## carbon (Fd-3m), N<sub>C</sub>-Be<sub>C</sub>, charge +1, spin 1, about C3v symmetry, nucleus: C with 4 C at 1.54 to 1.55 Å, 2.43 Å from the atom with the most spin, mean of 6 alike
PBEsol on HSE06 geometries results
carbon-13 contact hyperfine coupling: 4.63 MHz
anisotropic ¹³C HFC A<sub>aniso</sub> (A∥ = A<sub>iso</sub> + 2A_aniso): 2.06 MHz
Voronoi spin population of the atom: 0.031 electrons

## 3C-silicon carbide (F-43m), Fe<sub>Si</sub>, 3C polytype, charge +2, spin 1, about Td symmetry, nucleus: C with 4 Si at 1.87 to 1.90 Å, 3.62 Å from the atom with the most spin, mean of 12 alike
PBEsol on HSE06 geometries results
remark: may be spin-contaminated
carbon-13 contact hyperfine coupling: 0.51 MHz
anisotropic ¹³C HFC A<sub>aniso</sub> (A∥ = A<sub>iso</sub> + 2A_aniso): 0.82 MHz
Voronoi spin population of the atom: 0.006 electrons